DFT results

| formula | symmetry | system | theory | remark | result |
|---|---|---|---|---|---|
| Hf2ZrTi2N5 | R3m | - | LDA | - | DOS near E_F (about ±0.4 eV) 0.332 states/eV per atom |
| HfZr4C2N3 | Cm | B substitutional on C (site 1 of 2), 1 of 6 replaced | PBEsol | doubtful: the average over energy may be far from the value at the Fermi level itself, and can even change the other way | DOS near E_F (about ±0.4 eV) 0.255 states/eV per atom |
| Rh2Co7Ag3 | P3m1 | Al substitutional on Co (site 7 of 7), with 14.3% aluminum | PBEsol | - | DOS near E_F (about ±0.4 eV) 0.956 states/eV per atom; spin polarization P close to the Fermi level -49.90 %; total magnetization of the cell 11.12 μB; maximum local spin moment 1.821 μB |
| lacunar spinel GaTa4Se8 | - | neutral antisite Ga on the Se sublattice (3-fold site), supercell of 26 atoms | PBE | - | DOS near E_F (about ±0.4 eV) 0.383 states/eV per atom |
| HfZrTi2Se8 | P2/m | As substituting for Se (site 3 of 4), 1 in 16 | LDA | - | DOS near E_F (about ±0.4 eV) 0.325 states/eV per atom |
| MgSi | P-1 | - | PBEsol | - | DOS near E_F (about ±0.4 eV) 0.305 states/eV per atom |
| TiNbAl6 | C2/m | - | TPSS | - | DOS near E_F (about ±0.4 eV) 0.315 states/eV per atom |
| In2AlN2As | Pm | Cd substituting for Al (site 1 of 2), 1 in 4 | r2SCAN | - | DOS near E_F (about ±0.4 eV) 0.077 states/eV per atom |
| AgTa2Sb3 | P-4m2 | Pt substitutional on Ag, 1 of 4 replaced | PBEsol | - | DOS near E_F (about ±0.4 eV) 0.513 states/eV per atom |
| In2AlAsSb2 | P3m1 | - | PBEsol | - | DOS near E_F (about ±0.4 eV) 0.064 states/eV per atom |
| MoVS3Se | P3m1 | neutral vanadium-site vacancy, supercell of 24 atoms | LDA | - | DOS near E_F (about ±0.4 eV) 0.352 states/eV per atom; total magnetization of the cell 0.000 μB; maximum local spin moment 0.000 μB |
| Mo3Si | Fm-3m | Al substitutional on Si, 1 of 8 replaced | PBE | - | DOS near E_F (about ±0.4 eV) 0.754 states/eV per atom |
| HfZrCN | R3m | neutral Zr-site vacancy, supercell of 28 atoms | PBEsol | - | DOS near E_F (about ±0.4 eV) 0.175 states/eV per atom |
| InAlAsSb | P3m1 | Sn substitutional on Sb, 1 of 9 replaced | LDA | - | DOS near E_F (about ±0.4 eV) 0.114 states/eV per atom |
| YRu2Si2 | I4/mmm | Sb substitutional on Si, 1 of 10 replaced | r2SCAN | - | DOS near E_F (about ±0.4 eV) 0.451 states/eV per atom |
| InGaNAs | R3m | C substitutional on N, 1 of 7 replaced | PBE+D3(BJ) | - | DOS near E_F (about ±0.4 eV) 0.125 states/eV per atom |
| SrCoO2 | P3121 | - | LDA | doubtful | DOS near E_F (about ±0.4 eV) 0.669 states/eV per atom; spin polarization P close to the Fermi level -57.41 % |
| WVS2Te2 | P3m1 | Br substituting for Te (next to 3 W), 25% Br | vdW-DF | - | DOS near E_F (about ±0.4 eV) 0.537 states/eV per atom; spin polarization P close to the Fermi level -14.80 %; total magnetization of the cell 1.335 μB; maximum local spin moment 0.652 μB |
| θ-TaN | - | neutral N-site vacancy, supercell of 36 atoms | PBEsol | doubtful | DOS near E_F (about ±0.4 eV) 0.168 states/eV per atom |
| MoSiO4 | Cmmm | - | PBEsol | doubtful: the cell's symmetry or starting geometry may have kept it from a lower structure | DOS near E_F (about ±0.4 eV) 0.334 states/eV per atom |
| Ruddlesden–Popper Sr2FeO3F | - | N substitutional on O (next to 1 Fe), with 16.7% nitrogen | PBE | doubtful | DOS near E_F (about ±0.4 eV) 0.295 states/eV per atom; spin polarization P close to the Fermi level -36.42 % |
| Ge6SnC | Cm | - | PBEsol | - | DOS near E_F (about ±0.4 eV) 0.109 states/eV per atom |
| 1T-PtSe2 | P-3m1 | P substituting for Se, under +1.6% of biaxial strain in the (0001) plane, 1 in 18 | PBE+D3(BJ) | - | DOS near E_F (about ±0.4 eV) 0.244 states/eV per atom |
| Mn6FeCu | Pm-3 | neutral antisite Fe on the Cu sublattice, supercell of 32 atoms | PBE | - | DOS near E_F (about ±0.4 eV) 1.551 states/eV per atom; spin polarization P close to the Fermi level -3.98 %; total magnetization of the cell 2.702 μB; maximum local spin moment 1.516 μB |